Compound	Symmetry	Case	Method	Unit-cell edge length a [Å]	c-axis length [Å]	Theoretical density [g cm⁻³]	Average nearest-neighbor distance [Å]	Minimum first-shell distance around Nb [Å]	Largest Nb–ligand distance in the first coordination shell [Å]
rhombohedral Al₂Ru₄NbTi	R3̄m	-0.5% biaxial strain in the (0001) plane	r2SCAN meta-GGA	4.294	21.24	8.798	2.625	2.635	2.656